Simulation summary

formula	space group	system	method	remark	ideal tensile strength change (σ_alloy − σ_host)/σ_host [%]
Mo	Im-3m	ordered alloy with vanadium at a site fraction x = 1/16 on the molybdenum sublattice, Mo15V cell in Pm-3m, no net charge, uniaxial-stress tension in [100], other stress components zero	DFT-PBEsol	not checked against measurements; earlier instabilities weren't tested; too small to tell from the k-mesh's error	-0.9